Computed values

a-InGaZnO4 obtained at a quenching rate of 3 K ps⁻¹, O atom (bonded to 3 In and 1 Ga; to 2 In and 1 Ga without the defect; 2.59 Å from the defect) at interstitial H (charge -1; as H on metal; nearest metals Zn at 1.8 Å, In at 2.0 Å, Zn at 2.1 Å, Ga at 3.1 Å and Ga at 3.4 Å) by HSE06 on r²SCAN geometries (remark: such values missed their lab check; a learned potential made the glass; usually not the lowest form at this charge; includes a lasting rearrangement of the glass) => ¹⁷O quadrupolar coupling constant C_Q 3.98 MHz